Simulation summary

Formula & Space group & System & Functional & Result \\
\hline
GaAl5P6 & P-4m2 & at 4 GPa & evGW@r²SCAN & computed smallest valence-to-conduction band gap at the same k-point 2.429 eV \\
YSc$_{2}$AlO$_{6}$ & R3 & - & TASK & hole effective mass m$_{h}$* harmonically averaged over directions 1.812 m0 \\